When an interstitial boron atom (Bᵢ) in m-hafnium oxide (spin-polarized, total moment 0 μB at charge state -1 and 1 μB at charge state -2) is calculated with r2SCAN meta-GGA (remark: one charge is never the lowest (negative U); such energies were too low in their lab check), the Franck-Condon photoionization energy for electron release from charge -2 is 1.73 eV.